Simulation summary

Ca$_2$GeO$_6$Sn [I4/m, tetragonal], in the unit cell of Ca$_2$TiGeO$_6$
functional: evGW@r2SCAN
onset of strong absorption (10 per μm): 7.015 eV
reflectance at 589 nm: 8.225 %
refractive index at 589 nm: 1.804
extinction coefficient at 589 nm: 0.000
refractive index at 193 nm: 2.089
extinction coefficient at 193 nm: 0.014

Mg2Ge5ZnO8 [P4mm], at 2 GPa
functional: rev-vdW-DF2
onset of strong absorption (10 per μm): 2.668 eV
reflectance at 589 nm: 23.78 %
refractive index at 589 nm: 2.880
extinction coefficient at 589 nm: 0.244
refractive index at 193 nm: 1.912
extinction coefficient at 193 nm: 1.476

Al$_2$O$_4$Sr [P2$_1$, monoclinic], -1.5% (010) biaxial strain
functional: TPSS
onset of strong absorption (10 per μm): 5.960 eV
reflectance at 589 nm: 7.102 %
refractive index at 589 nm: 1.727
extinction coefficient at 589 nm: 0.000
refractive index at 193 nm: 2.087
extinction coefficient at 193 nm: 0.206
expt.: unstrained Al2O4Sr (P21): refractive index = 1.649 (at 589 nm, least principal value)

B2 SrTe, at 2 GPa
functional: DFT-PBEsol
onset of strong absorption (10 per μm): 1.666 eV
reflectance at 589 nm: 30.23 %
refractive index at 589 nm: 3.256
extinction coefficient at 589 nm: 0.744
refractive index at 193 nm: 1.565
extinction coefficient at 193 nm: 2.358
expt.: SrTe (Fm-3m) at ambient pressure: refractive index = 2.46 (at 535 nm)

LuO$_6$Sc$_3$ [R$\bar{3}$, rhombohedral]
functional: DFT (r2SCAN)
onset of strong absorption (10 per μm): 4.953 eV
reflectance at 589 nm: 12.40 %
refractive index at 589 nm: 2.087
extinction coefficient at 589 nm: 0.000
refractive index at 193 nm: 2.342
extinction coefficient at 193 nm: 1.077

Br$_2$H$_2$OSZr$_2$ [Pm, monoclinic], +2.4% shear deformation between [100] and [010]
functional: DD-r2SCANH
onset of strong absorption (10 per μm): 3.998 eV
reflectance at 589 nm: 18.03 %
refractive index at 589 nm: 2.476
extinction coefficient at 589 nm: 0.000
refractive index at 193 nm: 2.690
extinction coefficient at 193 nm: 1.553

As$_3$Ga$_7$P$_2$Sb$_2$ [Cm, monoclinic]
functional: hybrid DFT (HSE06)
onset of strong absorption (10 per μm): 2.400 eV
reflectance at 589 nm: 34.89 %
refractive index at 589 nm: 3.868
extinction coefficient at 589 nm: 0.255
refractive index at 193 nm: 1.476
extinction coefficient at 193 nm: 2.836

CsGaSe2 [Immm], at 8 GPa
functional: DFT-PBEsol
onset of strong absorption (10 per μm): 2.636 eV
reflectance at 589 nm: 25.91 %
refractive index at 589 nm: 3.073
extinction coefficient at 589 nm: 0.039
refractive index at 193 nm: 2.053
extinction coefficient at 193 nm: 2.258

BaLa2PbO6 [R-3]
functional: B3PW91
onset of strong absorption (10 per μm): 4.791 eV
reflectance at 589 nm: 11.12 %
refractive index at 589 nm: 2.001
extinction coefficient at 589 nm: 0.000
refractive index at 193 nm: 2.511
extinction coefficient at 193 nm: 0.208

FO$_3$SeY [P$\bar{1}$, triclinic]
functional: DFT-PBEsol
onset of strong absorption (10 per μm): 4.606 eV
reflectance at 589 nm: 9.507 %
refractive index at 589 nm: 1.892
extinction coefficient at 589 nm: 0.000
refractive index at 193 nm: 1.997
extinction coefficient at 193 nm: 0.603

O$_6$Sc$_2$SnZn [R3, rhombohedral], in the unit cell of ZnIn$_2$SnO$_6$
functional: hybrid DFT (HSE06)
onset of strong absorption (10 per μm): 5.598 eV
reflectance at 589 nm: 10.25 %
refractive index at 589 nm: 1.942
extinction coefficient at 589 nm: 0.000
refractive index at 193 nm: 2.479
extinction coefficient at 193 nm: 0.389

OSr [P6$_3$/mmc, hexagonal], +1% (11$\bar{2}$0) biaxial strain
functional: DFT-PBEsol
onset of strong absorption (10 per μm): 3.660 eV
reflectance at 589 nm: 13.03 %
refractive index at 589 nm: 2.130
extinction coefficient at 589 nm: 0.000
refractive index at 193 nm: 2.028
extinction coefficient at 193 nm: 0.534
expt.: unstrained OSr (Fm-3m): refractive index = 1.87 (average index)

CaGeTe$_2$ [Fd$\bar{3}$m, cubic]
functional: DFT (r2SCAN)
onset of strong absorption (10 per μm): 2.098 eV
reflectance at 589 nm: 45.27 %
refractive index at 589 nm: 5.064
refractive index at 193 nm: 0.634
extinction coefficient at 193 nm: 1.654

Ba$_4$LiO$_{12}$Ta$_3$ [Im$\bar{3}$m, cubic]
functional: mBJ
onset of strong absorption (10 per μm): 4.527 eV
reflectance at 589 nm: 12.34 %
refractive index at 589 nm: 2.083
extinction coefficient at 589 nm: 0.000
refractive index at 193 nm: 2.635
extinction coefficient at 193 nm: 1.250

BiBrSe [P2$_1$/m, monoclinic], in the unit cell of BiSeI
functional: MVS
onset of strong absorption (10 per μm): 3.244 eV
reflectance at 589 nm: 20.94 %
refractive index at 589 nm: 2.687
extinction coefficient at 589 nm: 0.000
refractive index at 193 nm: 0.807
extinction coefficient at 193 nm: 2.202

Cu$_2$SiTe$_4$Zn [Aem2, orthorhombic]
functional: PBE0
onset of strong absorption (10 per μm): 2.510 eV
reflectance at 589 nm: 30.62 %
refractive index at 589 nm: 3.476
extinction coefficient at 589 nm: 0.085
refractive index at 193 nm: 2.666
extinction coefficient at 193 nm: 2.075

Cd5S4Se [I4/m]
functional: hybrid DFT (HSE06)
onset of strong absorption (10 per μm): 3.193 eV
reflectance at 589 nm: 24.77 %
refractive index at 589 nm: 2.981
extinction coefficient at 589 nm: 0.004
refractive index at 193 nm: 1.663
extinction coefficient at 193 nm: 2.008

Br$_2$Ga [C2/m, monoclinic], at 3 GPa
functional: r2SCAN+rVV10
onset of strong absorption (10 per μm): 3.361 eV
reflectance at 589 nm: 15.69 %
refractive index at 589 nm: 2.312
extinction coefficient at 589 nm: 0.000
refractive index at 193 nm: 2.155
extinction coefficient at 193 nm: 1.027

Al2SSeTe [P1], P1 order with 62% unlike pairs
functional: hybrid DFT (HSE06)
onset of strong absorption (10 per μm): 3.985 eV
reflectance at 589 nm: 18.42 %
refractive index at 589 nm: 2.504
extinction coefficient at 589 nm: 0.000
refractive index at 193 nm: 2.466
extinction coefficient at 193 nm: 1.928

chalcopyrite P$_2$SnZn [I$\bar{4}$2d, tetragonal], ε$_{biax}$ = +2% in the (001) plane, all other strains zero
functional: DFT-PBEsol
onset of strong absorption (10 per μm): 1.704 eV
reflectance at 589 nm: 42.80 %
refractive index at 589 nm: 4.082
extinction coefficient at 589 nm: 1.649
refractive index at 193 nm: 1.194
extinction coefficient at 193 nm: 2.505

chalcopyrite CdGeP2 [I-42d]
functional: hybrid DFT (HSE06)
onset of strong absorption (10 per μm): 2.642 eV
reflectance at 589 nm: 31.05 %
refractive index at 589 nm: 3.513
extinction coefficient at 589 nm: 0.115
refractive index at 193 nm: 2.020
extinction coefficient at 193 nm: 2.541
expt.: refractive index = 3.15 (chalcopyrite, at 10600 nm)

Ca$_2$MnO$_3$ [Immm, orthorhombic]
functional: PBE0
onset of strong absorption (10 per μm): 6.809 eV
reflectance at 589 nm: 9.845 %
refractive index at 589 nm: 1.915
extinction coefficient at 589 nm: 0.000
refractive index at 193 nm: 2.325
extinction coefficient at 193 nm: 0.065

As$_2$Cd [I4$_1$22, tetragonal], +2% (110) biaxial strain
functional: hybrid DFT (HSE06)
onset of strong absorption (10 per μm): 2.114 eV
reflectance at 589 nm: 37.07 %
refractive index at 589 nm: 4.058
extinction coefficient at 589 nm: 0.458
refractive index at 193 nm: 1.437
extinction coefficient at 193 nm: 2.222

Ba$_2$O$_6$TiZr [P4/mmm, tetragonal]
functional: evGW0@PBEsol
onset of strong absorption (10 per μm): 4.978 eV
reflectance at 589 nm: 13.19 %
refractive index at 589 nm: 2.140
extinction coefficient at 589 nm: 0.000
refractive index at 193 nm: 2.040
extinction coefficient at 193 nm: 0.869

Cd$_2$LuO$_2$P$_2$Y [P2/m, monoclinic], in the unit cell of YLuZn$_2$P$_2$O$_2$
functional: DFT-PBEsol
onset of strong absorption (10 per μm): 2.617 eV
reflectance at 589 nm: 32.55 %
refractive index at 589 nm: 3.654
extinction coefficient at 589 nm: 0.100
refractive index at 193 nm: 1.452
extinction coefficient at 193 nm: 2.248

LaMg$_2$O$_6$Ta [R$\bar{3}$, rhombohedral], at 2.5 GPa
functional: hybrid DFT (HSE06)
onset of strong absorption (10 per μm): 6.066 eV
reflectance at 589 nm: 10.51 %
refractive index at 589 nm: 1.960
extinction coefficient at 589 nm: 0.000
refractive index at 193 nm: 2.976
extinction coefficient at 193 nm: 0.945

AlH$_6$LiTl$_2$ [Fm$\bar{3}$m, cubic]
functional: hybrid DFT (HSE06)
onset of strong absorption (10 per μm): 3.842 eV
reflectance at 589 nm: 19.91 %
refractive index at 589 nm: 2.611
extinction coefficient at 589 nm: 0.000
refractive index at 193 nm: 1.732
extinction coefficient at 193 nm: 2.784

LiAgCrO4 [I-4], +3.6% uniaxial strain along [001]
functional: WC
onset of strong absorption (10 per μm): 2.192 eV
reflectance at 589 nm: 24.86 %
refractive index at 589 nm: 2.961
extinction coefficient at 589 nm: 0.273
refractive index at 193 nm: 2.048
extinction coefficient at 193 nm: 0.842

BiCa$_2$O$_6$Os [R$\bar{3}$, rhombohedral], -2% (0001) biaxial strain
functional: hybrid DFT (HSE06)
onset of strong absorption (10 per μm): 2.549 eV
reflectance at 589 nm: 21.14 %
refractive index at 589 nm: 2.696
extinction coefficient at 589 nm: 0.113
refractive index at 193 nm: 2.193
extinction coefficient at 193 nm: 0.855

BaCuNiF6 [C2]
functional: DFT (r2SCAN)
onset of strong absorption (10 per μm): 5.950 eV
reflectance at 589 nm: 4.289 %
refractive index at 589 nm: 1.522
extinction coefficient at 589 nm: 0.000
refractive index at 193 nm: 1.595
extinction coefficient at 193 nm: 0.328

Ge$_3$PbTe$_4$ [Pm, monoclinic]
functional: DFT-PBEsol
remark: doubtful: the cells may differ in a second way, such as a distortion that only some of them made, so their differences needn't come from the stated change
onset of strong absorption (10 per μm): 0.874 eV
reflectance at 589 nm: 67.56 %
refractive index at 589 nm: 4.448
extinction coefficient at 589 nm: 5.017
refractive index at 193 nm: 1.017
extinction coefficient at 193 nm: 1.914

InS [Pnnm, orthorhombic], +3.38% shear deformation between [010] and [100]
functional: DFT (r2SCAN)
onset of strong absorption (10 per μm): 2.288 eV
reflectance at 589 nm: 30.84 %
refractive index at 589 nm: 3.497
extinction coefficient at 589 nm: 0.059
refractive index at 193 nm: 1.760
extinction coefficient at 193 nm: 1.895